Calculated properties

- atomic N adsorbed on GaN(0001), with H on three in four of the top Ga atoms, 0.95/nm² coverage: r2SCAN+rVV10 (remark: the slab has an unscreened polarization field; at best metastable, as a reacted form is lower in r2SCAN+rVV10; a bond of the surface opens) shortest bond from adsorbate N to surface Ga 1.93 Å, shortest bond from adsorbate N to surface N 1.41 Å